DFT results

r2SCAN+rVV10 run on a shorted capacitor of tetragonal (P4mm) PbZr0.5Ti0.5O3 (001) between Pd(001) electrodes, 16 cation planes thick, ending in (Zr,Ti)O2 below and PbO above, ordered alloy, fcc Pd strained to fit the film, single domain, polarized away from the top interface (remark: not checked against measurements; an interface reacted) finished: out-of-plane polarisation at the film centre normalised to the bulk value = 89 %